DFT results

compound & symmetry & case & theory & remark & transverse orbital magnetoresistance Δρ/ρ (averaged over three axes, with field times mean free path at 100 T nm) [%] & transverse orbital magnetoresistance Δρ/ρ (averaged over three axes, with field times mean free path at 1000 T nm) [%] & longitudinal orbital magnetoresistance Δρ/ρ (averaged over three axes, with field times mean free path at 100 T nm) [%] & longitudinal orbital magnetoresistance Δρ/ρ (averaged over three axes, with field times mean free path at 1000 T nm) [%] \\
\hline
antiperovskite Sc$_{3}$InC & - & r2SCAN structure & r²SCAN+SOC + Boltzmann transport with a constant mean free path & not checked against measurements; its Fermi surface is small, so slight doping could change this greatly & 5.0 & 190 & 1.5 & 13 \\
LaPdTl & P-62m & r2SCAN structure & PBEsol + Boltzmann transport with a constant mean free path & not checked against measurements & 2.5 & 59 & 1.1 & 21 \\
AlB2-type yttrium diboride & - & r2SCAN structure & PBEsol + Boltzmann transport with a constant mean free path & not checked against measurements & 0.31 & 19 & 0.10 & 6.7 \\
Li$_{4}$RhH$_{5}$ (lithium rhodium hydride) & I4/mmm, #139 & r2SCAN structure & HSE06 + Boltzmann transport with a constant mean free path & not checked against measurements & 0.44 & 20 & 0.16 & 4.7 \\
Y$_{6}$Pt$_{13}$Al$_{4}$ intermetallic & Im$\bar{3}$m, #229 & r2SCAN structure & r²SCAN+SOC + Boltzmann transport with a constant mean free path & not checked against measurements & 2.0 & 56 & 1.1 & 30 \\
SrCu$_{4}$As$_{2}$ (strontium copper arsenide) & R$\bar{3}$m, #166 & r2SCAN structure & LAK + Boltzmann transport with a constant mean free path & not checked against measurements & 0.94 & 41 & 0.53 & 19 \\
BaAl2Ge2 & Pnma & r2SCAN structure, axes b < a < c & r²SCAN + Boltzmann transport with a constant mean free path & not checked against measurements; its Fermi surface is small, so slight doping could change this greatly & 4.7 & 240 & 0.70 & 7.0 \\
Rb$_{2}$Au$_{3}$Tl intermetallic & Pmma, #51 & r2SCAN structure, axes a < b < c & HSE06 + Boltzmann transport with a constant mean free path & not checked against measurements & 3.2 & 150 & 0.92 & 13 \\
CeCo4B4-type LuRh$_{4}$B$_{4}$ & - & r2SCAN structure & LAK + Boltzmann transport with a constant mean free path & not checked against measurements & 1.7 & 36 & 0.92 & 18 \\
beta-MgPd$_{3}$ & - & r2SCAN structure & PBEsol + Boltzmann transport with a constant mean free path & not checked against measurements & 2.0 & 44 & 0.67 & 13 \\
Zr$_{5}$CuSb$_{3}$ (zirconium copper antimonide) & P6$_{3}$/mcm, #193 & r2SCAN structure & PBEsol + Boltzmann transport with a constant mean free path & not checked against measurements & 3.2 & 61 & 1.7 & 24 \\
Zr$_{5}$Sb$_{3}$Se & P6$_{3}$/mcm, #193 & r2SCAN structure & LAK + Boltzmann transport with a constant mean free path & not checked against measurements & 5.0 & 93 & 2.7 & 33 \\